Calculated properties

compound, symmetry, functional, remark, result
Hf3Mo3Ge2As, "P-62m, hexagonal", DFT (r2SCAN), the magnetic order is undecided, net spin moment 0.1 μB/atom
HfSiAs, "P4/nmm, tetragonal", DFT (r2SCAN), -, ρ_calc 8.82 g/cm³; energy above the convex hull of competing phases 21 meV per atom; cohesive energy (E_coh) 5.38 eV per atom; density of states at the Fermi level 0.30 per eV per atom
BiO(IO3), Pca21, DFT (r2SCAN), -, clamped-ion dielectric permittivity ε(∞) 5.19; minimum optical phonon frequency at q = 0 44 cm-1; highest Γ-point phonon frequency including LO–TO splitting 784 cm-1; mean polar phonon frequency 65 cm-1; ionic part of the dielectric constant (εs − ε∞) 25.2
LiTiRuGe, "F-43m, cubic", DFT-PBEsol, -, ω_log 20.2 meV; intrinsic London penetration depth 69 nm; intrinsic coherence length ξ0 12 nm; relative width of the superconducting gap distribution on the Fermi surface 41 %; λ⟨ω²⟩ 524 meV²; μ₀H_c(0 K) 286 mT